- ZnIn7 in No. 225, Ni dopant on a Zn site, 1 in 4: r2SCAN+rVV10 (remark: doubtful) substitution energy 0.50 eV
- CoPt2Ni2 in I4mm, Pb substituting for Pt (next to 4 Co, 4 Ni and 4 Pt), 1 in 10: r2SCAN substitution energy 1.21 eV
- ordered BeSe0.5Te0.5 in No. 122, S dopant on a Se site, 1 in 16: HSE06 substitution energy -0.31 eV
- Li7TaO6 in No. 146, Se dopant on an O site (6-fold site), 1 in 24: LDA (remark: doubtful: it includes the strain energy of another functional's geometry) substitution energy 4.89 eV